## magnesium cobalt oxide (MgCo4O5) (I-4)
rigid-ion Morse (force field) results
volume: 12.0 Å³/atom